Task: estimate the r²SCAN result for Mg4BiAsN6 (space group Cm).
Answer: computed smallest direct gap 1.654 eV

Q: What does WC give for Ti2NbC2Si (space group P63mc)?
A: The computed band-gap energy is 0.0 eV.

Task: estimate the PET-MAD-S 1.6 (machine-learned potential) result for YCu2Ga3 (space group P6/mmm) (remark: without LO-TO splitting).
Answer: highest-frequency Γ mode without LO–TO splitting 278 cm⁻¹

Task: estimate the r²SCAN result for CsRbThSnS4 (space group P2/m).
Answer: formation energy -1.6 eV per atom

Q: What does HSE give for Cs4Ba3SrBi4 (space group I-42m)?
A: The computed band-gap energy is 1.1 eV.

Q: What does r²SCAN give for VCrO2 (space group R-3m) (using the VMoO2 cell parameters)?
A: The magnetization M is 1.2 Bohr magnetons per atom.

Task: estimate the optB88-vdW result for Ca4AlAs (space group P4/mmm).
Answer: D(E) averaged from about 0.2 eV below to about 0.2 eV above E_F 0.497 states/eV per atom

Q: What does r²SCAN+rVV10+SOC give for ordered Ba2AsCl0.5Br0.5 (space group P2/m)?
A: The computed smallest direct gap is 1.255 eV.

Q: What does r²SCAN+rVV10 give for In4Al2AsPSb4 (space group C2) (at 2 GPa)?
A: The computed smallest direct gap is 0.560 eV.

Q: What does DFT-LDA give for MgHfZrIn (space group P2/m)?
A: The D(E) averaged from about 0.4 eV below to about 0.4 eV above E_F is 0.837 states/eV per atom.

Task: estimate the HISS result for Ga5AlN6 (space group Cmmm).
Answer: computed smallest direct gap 3.412 eV

Q: What does PBEsol+DMFT give for VSe (space group Pnma)?
A: The maximum long-time d-shell magnetic moment in the paramagnetic phase is 0.303 μB, the maximum equal-time d-shell moment is 1.891 μB and the quasiparticle mass enhancement factor m*/m_b is 1.412.

Task: estimate the MS-B86bl result for AgTeF6 (space group Fm-3m).
Answer: D(E) averaged from about 0.2 eV below to about 0.2 eV above E_F 0.183 states/eV per atom

Task: estimate the r²SCAN result for V3GaO6 (space group R3) (using the ScV3O6 cell parameters).
Answer: D(E) averaged from about 0.2 eV below to about 0.2 eV above E_F 0.318 states/eV per atom, spin polarisation near the Fermi level 100 % and largest on-site spin moment 1.690 μB

Q: What does HISS give for PbHg2SeTe2 (space group P3m1)?
A: The computed band-gap energy is 0.0 eV.

Q: What does GGA-PBEsol give for Mg2CdZnS4 (space group Cm)?
A: The transverse wave speed c_T in a polycrystalline solid is 2.468 km/s and the Debye temperature Θ_D from the average sound velocity is 294.1 K.

Task: estimate the PBE0 result for ordered CdS0.25Se0.25Te0.5 (space group P-42m).
Answer: computed band-gap energy 2.0 eV

Q: What does AM05 give for MgCaScIn (space group F-43m)?
A: The mean atomic volume is 25 Å³ per atom.

Task: estimate the DFT-LDA result for K2ZnZrS4 (space group P2/m) (remark: without LO-TO splitting).
Answer: highest-frequency Γ mode without LO–TO splitting 336 cm⁻¹

Task: estimate the r²SCAN result for MgTi2Cr (space group P4/mmm).
Answer: D(E) averaged from about 0.2 eV below to about 0.2 eV above E_F 0.953 states/eV per atom and Fermi-surface average of v_F 1.887 10⁵ m/s

Task: estimate the GGA-PBEsol result for VAu5 (space group P2/m) (-0.75% isotropic strain within the (001) plane).
Answer: magnetization M 0.0 Bohr magnetons per atom

Task: estimate the HISS result for ordered Be2Zr0.5Ti0.5 (space group Immm) (+0.5% isotropic strain within the (001) plane).
Answer: D(E) averaged from about 0.2 eV below to about 0.2 eV above E_F 0.363 states/eV per atom

Task: estimate the r²SCAN result for ordered Sc0.75In0.25N (space group P-43m).
Answer: highest phonon frequency at q = 0 for the cell used in the calculation 623.7 cm⁻¹ and mixing energy relative to InN and ScN in the F-43m structure -2.700 meV per atom

Task: estimate the PET-OMAD-S (machine-learned potential) result for Ca2Pt5AuAl4 (space group Cmmm).
Answer: B_0 132 GPa

Q: What does DFT-LDA give for Ta2Si (space group P-3m1) (-3% isotropic strain within the (10-10) plane)?
A: The lowest zone-centre optic mode frequency (negative when imaginary) is 128.0 cm⁻¹.

Q: What does r²SCAN give for BeZn4SeTe4 (space group Imm2)?
A: The maximum distance from Zn to its first-shell neighbors is 2.630 Å.

Task: estimate the rMS-RPBEl result for Al2B3N5 (space group I-4m2).
Answer: computed band-gap energy 2.8 eV

Q: What does AFQMC give for fluorite CdF2?
A: The B_0 is 116 GPa.
As measured, it has a bulk modulus of 100.53 GPa (fluorite, 295 K, isothermal, ultrasonic pulse).

Task: estimate the DSH result for Hg3STe2 (space group C2).
Answer: computed band-gap energy 1.7 eV

Task: estimate the r²SCAN result for alpha-B (remark: without LO-TO splitting).
Answer: highest-frequency Γ mode without LO–TO splitting 1190 cm⁻¹

Task: estimate the r²SCAN result for Zr2RuIn (space group P4/mmm).
Answer: D(E) averaged from about 0.2 eV below to about 0.2 eV above E_F 0.772 states/eV per atom and Fermi-surface average of v_F 2.866 10⁵ m/s

Task: estimate the optB88-vdW result for LiScCl4 (space group P2/m).
Answer: formation energy -2.4 eV per atom